First-principles data

Task: estimate the derived from perturbation theory for the dielectric response (r²SCAN) result for ReO3-type calcium zirconium hexafluoride.
Answer: largest principal refractive index 1.38 and largest principal Born charge of Zr 4.50 e